Computed values

1. bare Ru(0001) slab, surface Ru atom (bonded to 9 Ru, and to N of the adsorbate; level with the adsorbate-free surface's top heavy atom) beside intact adsorbed aniline, adsorption density 0.99 nm⁻²: RPBE ΔSCF on r2SCAN+rVV10 geometries (remark: its lab check passed, but had no case like this) Ru 3d5/2 BE (vs. E_F, one-point calibration to experiment) 279.85 eV, Ru 3d5/2 core-level shift with respect to the substrate line -0.15 eV
2. Hf(NMe2)4 adsorbed on bare rutile TiO2(110), coverage 0.87 per nm², reacted: split into HfC6H18N3 (on O and Ti) and C2H6N (on Ti), 1 Hf-N bond opened: rev-vdW-DF2//r2SCAN+rVV10 (remark: not checked against measurements; depends on the slab's thickness; other products may be lower) reactive chemisorption energy, gas-phase reference (negative = exothermic) -3.54 eV
3. gaseous Mg(NMe2), name: (dimethylamido)magnesium: binary-encounter-Bethe (BEB) theory on Hartree-Fock orbitals with an ωB97M-V threshold (remark: not checked against measurements) total cross section for ionization by electron impact at 8 eV 0.334 Å², total cross section for ionization by electron impact at 10 eV 1.29 Å², total cross section for ionization by electron impact at 12 eV 2.16 Å², total cross section for ionization by electron impact at 15 eV 3.54 Å², total cross section for ionization by electron impact at 20 eV 6.00 Å², total cross section for ionization by electron impact at 30 eV 9.15 Å²
4. Mo(110) (clean surface), reaction Mo(NtBu)2(NMe2)2 → Mo(NtBu)2(NMe2)* + NMe2* (Mo(NtBu)2(NMe2)2 = bis(tert-butylimido)bis(dimethylamido)molybdenum) at a full inhibitor layer of aniline (bound by aniline → C6H6N* + ½ H2; 2.6 per nm²), less one molecule per cell,, in-plane cell area 1.54 nm², pressure of the gas 10 Pa: transition-state theory on rev-vdW-DF2//r2SCAN+rVV10 (remark: not checked against measurements; a product has no bond to the surface, and might desorb; an unconfirmed saddle; the product can fall back, so it assumes a further step that takes 1 s; with estimated vibrations) log10 of the net turnover frequency in s⁻¹ at 150 °C, neglecting competing reactions -8.5, log10 of the net turnover frequency in s⁻¹ at 250 °C, neglecting competing reactions -10.6, log10 of the net turnover frequency in s⁻¹ at 350 °C, neglecting competing reactions -12.0
5. Pt(111) (clean surface), HfCl4 adsorbed on a full inhibitor layer of butanethiol (bound by BuSH → C4H9S* + ½ H2; 5.4 per nm²), 1.67 nm² surface unit cell: transition-state theory on optB88-vdW//r2SCAN+rVV10 (remark: not checked against measurements; with estimated vibrations) log10 of the rate coefficient for molecular desorption in s⁻¹ at 150 °C 11.8, log10 of the rate coefficient for molecular desorption in s⁻¹ at 250 °C 12.7
6. amorphous In-Zn oxide (In:Zn = 1:3), O atom (neighbours Zn at 1.96 Å (which has 4 O), Zn at 1.98 Å (4 O), In at 2.06 Å (5 O), Zn at 2.34 Å (5 O)), defect-free, quenched sample 4, 1 eV broadening, energy scale calibrated to ZnO's measured peak: r2SCAN with half a core hole (remark: not checked against measurements; a learned potential made the glass) peak absorption cross section at the oxygen K edge (1st peak out of 2) 1.40 Mb, O K-edge absorption cross section at the 2nd of 2 peaks 0.55 Mb
7. TiC in Fm-3m, Ag_Ti, chemical potentials bounded by the elemental phases or spontaneous vacancy formation, competing compounds not considered: RPBE on r2SCAN geometries (remark: not checked against measurements) heat of solution of bulk silver at the Ti-rich limit 6.10 eV, heat of solution of bulk silver at the C-rich limit 5.60 eV
8. aqueous-phase scission of the germanium–oxygen bond in Ge(OH)3-OGe(OH)3 (a molecular model for GeO2) by HBr, 1 M pre-complexed etchant, +3 explicit H2O, associative route: ωB97M-V/SMD//B3LYP-D4 (remark: this method missed its lab check) ΔE_el(separated reactants → reactant complex) -63.8 kJ mol⁻¹, electronic energy of the first saddle point (Ge–Br bond formation) measured from the separated reactants -41.2 kJ mol⁻¹, electronic energy of intermediate 1 (adduct) referenced to the infinitely separated reactants -48.4 kJ mol⁻¹, electronic energy change from the isolated reactants to transition state 2 (hydrogen transfer) -38.0 kJ mol⁻¹, electronic energy of the second intermediate (adduct) relative to the isolated reactants -49.8 kJ mol⁻¹, E_elec(TS3, Ge–O cleavage) − ΣE_elec(isolated reactants) -36.5 kJ mol⁻¹
9. amorphous indium zinc oxide with an atomic In:Zn ratio of 1:2, O atom (bonded to 2 In and 2 Zn at 1.94 to 2.36 Å), defect-free quenched configuration #2: r2SCAN with semicore states (remark: such values missed their lab check; a learned potential made the glass) oxygen-17 quadrupolar coupling C_Q -3.00 MHz
10. hydroxylated monoclinic HfO2(-111) (2.3 terminal OH nm⁻², 2.3 bridging OH nm⁻²), etch step *Hf + *OH + HCl(g) → *Hf-Cl + H2O(g) (HCl turning OH into H2O), surface unit cell of 1.31 nm²: r2SCAN+rVV10 (remark: not checked against measurements; other bonds change too) E_rxn, isolated reactants to isolated products 1.64 eV, reaction energy to the adsorbed products, referenced to the separated reactants, excluding desorption -1.41 eV
11. the transition state of the gas-phase abstraction RhCl(PF3)2 + H → Rh(PF3)2 + HCl, doublet path: ωB97X-D3(BJ) bond-breaking Rh···Cl distance 2.39 Å, Mayer bond order (MBO) of the Rh–Cl bond being broken 0.62, interatomic distance R(H-Cl) of the incipient bond 1.57 Å, H–Cl Mayer bond order (forming bond) 0.47
12. structural model 2 of SiO2 on (001)-oriented Si, O atom (bonded to 2 Si at 1.64 to 1.66 Å with an angle of 137°; 2.9 Å from the defect's centre; 1.2 Å into the amorphous SiO2 from the interface) at a regular Si-Si bond with added NH (charge 0; 1.4 Å into the Si from the interface) in a stack: HSE06 ΔSCF (remark: atoms' shifts narrowly missed their lab check; one small model of the interface) O 1s core-level shift (CLS) referenced to the same atom in the defect-free cell 0.13 eV
13. orthorhombic Pca2_1 ZrO2 with Gd and Ti on 12.5% and 6.25% of the cation sites and compensating V_O on 3.12% of the O sites, unstressed, one Zr26Gd4Ti2O62 special quasi-random structure, single-domain, long axis labelled 1, positive 3 along the polarization relative to the fluorite parent phase: HSE (remark: not checked against measurements; the polar phase is strongly distorted) d33 -0.7 pm/V, d31 -1.8 pm/V, d32 -0.6 pm/V, d15 0.5 pm/V, d24 10.0 pm/V, d33,f with in-plane substrate clamping, along c -1.41 pm/V
14. InGaZnO4 in a low-density amorphous state at 5.24 g/cm³, O atom (bonded to 2 In, 1 Ga and 1 Zn; 2.97 Å from the defect) at an O vacancy holding two H (charge +2; as one H on metal and a hydroxyl; the missing O was bonded to 2 In and 2 Zn; nearest metals In at 2.0 Å, In at 2.2 Å, Zn at 2.2 Å, Zn at 2.3 Å and Ga at 3.4 Å): LAK on r2SCAN geometries (remark: such values missed their lab check; a learned potential made the glass) oxygen-17 quadrupolar coupling C_Q -2.18 MHz
15. In(NMe2)3 adsorbed on bare bixbyite In2O3(111), coverage 0.56 per nm², intact: ωB97M-V//r2SCAN+rVV10 (remark: not checked against measurements; counts from the monomer, though the vapour can be largely dimers) adsorption energy (negative if bound) -4.11 eV
16. magnesium-doped Hf0.5Zr0.5O2 in the polar Pca2_1 phase, Mg on 6.25% of cation sites with compensating V_O on 3.12% of O sites, zero pressure, one Hf15Zr15Mg2O62 SQS: r²SCAN (remark: not checked against measurements) arithmetic mean of the Voigt and Reuss bulk moduli 204 GPa, Hill-averaged shear modulus 97 GPa